Crystal  Space group  System  Method  Remark  Result
wurtzite gallium nitride  P63mc  Mg_Ga–H_i, charge 0, atom: Mg with 4 N at 2.02 to 2.16 Å, part of the defect  r²SCAN ΔSCF  such values missed their lab check, which had only other elements; the frozen core may make Mg's shifts 10 to 20% too large  Mg 2p BE shift referenced to the magnesium-on-gallium defect with charge -1 1.24 eV; Mg 2p BE shift due to initial-state effects, relative to the Mg-on-Ga defect at q = -1 1.14 eV; core-hole screening contribution to the Mg 2p binding-energy shift with respect to substitutional Mg_Ga with charge -1 0.10 eV
single Ni adatom at an A step (with a square microfacet) of Ru(0001)  -  -  r²SCAN+rVV10  the slab's magnetism may be an artefact  ΔE(terrace → step foot) -0.952 eV
gas-phase dissociation AlEt3⁻ → AlEt2⁻ + C2H5  -  -  ωB97M-V//ωB97X-D3(BJ)  not checked against measurements; the ion is at best metastable  fragmentation energy at 0 K 2.25 eV
fluorinated alpha-Al2O3(0001), 15.3 F/nm²  -  reaction Al(NMe2)* + F* + Ga(NMe2)3(g) → Al(NMe2)2* + GaF(NMe2)2(g) at a top Al atom (originally bonded to 3 O and 3 F), 1.37 nm^2 surface supercell  ωB97M-V//r²SCAN+rVV10  not checked against measurements; a state may be metastable  energy of reaction for ligand uptake 1.86 eV
SiCl* + H* → HCl* + Si* on the Si-terminated IrSi(011) surface (b < a < c)  -  -  rev-vdW-DF2  -  TS Si···Cl distance (bond cleavage) 2.74 Å; Cl-H separation at the saddle point for the nascent bond 1.53 Å; modulus of the imaginary harmonic frequency of the transition structure on a rigid slab 503 1/cm; transition-state net Bader charge of the adsorbate 0.38 e; zero-point energy correction to the forward activation energy -0.10 eV
amorphous SiO2 with 4.1 OH/nm²  -  reaction [C2H3O2]* + Mo(NMe2)4 → NMe2* + [C2H3O2]Mo(NMe2)3 (Mo(NMe2)4 = tetrakis(dimethylamido)molybdenum) at a full inhibitor layer of acetic acid (bound by AcOH + OH* → C2H3O2* + H2O; 3.4 per nm²), less one molecule per cell,, simulation cell cross-section 1.45 nm²  r²SCAN+rVV10  not checked against measurements; from a constrained structure, not a true saddle; one patch of a glass that a learned potential made; the slab has a lower form  ΔE‡ relative to the separated reactants -0.03 eV; activation energy from the adsorbed state 0.71 eV
SiH3(NMe2) adsorbed on bare Ge(100), with buckled dimers (p(2×2))  -  intact molecule, surface coverage 0.78 nm^-2  RPA+rSE@PBEsol//r²SCAN+rVV10  not checked against measurements  adsorption energy (negative if bound) -1.44 eV
the reaction C2* → 2 C* on Ni(111)  -  -  harmonic transition-state theory on optB88-vdW//rev-vdW-DF2  the same calculation in rev-vdW-DF2 missed its lab check on barriers  log10 of the forward rate constant in s⁻¹ at 200 °C -2.6; log10 of the forward rate constant in s⁻¹ at 300 °C 0.1; log10 of the forward rate constant in s⁻¹ at 400 °C 2.0; log10 of the reverse rate constant in s⁻¹ at 300 °C, per site at unit coverages 3.6
SiO2 on Si0.75Ge0.25(110) biaxially strained to the Si lattice constant  -  added O atom (bonded to 2 Si at 1.61 to 1.62 Å with an angle of 136°; 0.3 Å into the Si0.75Ge0.25 from the interface) at interstitial O (charge 0; 0.3 Å into the Si0.75Ge0.25 from the interface) in a stack  HSE06 ΔSCF  atoms' shifts narrowly missed their lab check; one small model of the interface; includes this model's interface dipole  O 1s chemical shift from the average binding energy in the bulk-like region of the amorphous SiO2 in the absence of the defect -1.17 eV
gas-phase elimination of the NH2⁻ anion from BF(NH2)⁻ to leave BF  -  -  ωB97M-V//ωB97X-D3(BJ)  not checked against measurements  fragmentation energy at 0 K 3.09 eV
amorphous InGaZnO4 of low density (5.53 g/cm³)  -  In atom (neighbours O at 2.12, 2.16, 2.18, 2.22 and 2.33 Å; nearest metal Ga at 2.97 Å; 5.89 Å from the defect) at an O vacancy (charge +1; the missing O was bonded to 1 Ga and 2 Zn; nearest metals Ga at 1.8 Å, Zn at 1.9 Å, Zn at 2.2 Å, Zn at 3.2 Å and Zn at 3.5 Å)  LAK on r²SCAN geometries  not checked against measurements; a learned potential made the glass; the isotropic part lacks core polarization; this form is never the stable one in HSE06  isotropic part of the ¹¹⁵In hyperfine tensor 600 MHz; principal ¹¹⁵In hyperfine coupling constant of least magnitude 566 MHz; middle eigenvalue of the In-115 hyperfine matrix (ordered by magnitude) 567 MHz; largest-magnitude eigenvalue of the In-115 hyperfine matrix 666 MHz
amorphous Si3N4 with 4.3 NH2 and 4.3 NH per nm²  -  reaction [C2H2N3]* + Ru(tmm)(CO)3 → [C2H2N3]Ru(tmm)(CO)2* + CO (Ru(tmm)(CO)3 = tricarbonyl(trimethylenemethane)ruthenium) at a full inhibitor layer of 1,2,4-triazole (bound by triazole + NH2* → C2H2N3* + NH3; 3.4 per nm²), less one molecule per cell,, 1.16 nm² cell  r²SCAN+rVV10  not checked against measurements; its edge-sharing tetrahedra may be unusually reactive; one patch of a glass that a learned potential made; the separated products may be too high; the slab has a lower form  reaction energy including product desorption, relative to the separated reactants 0.42 eV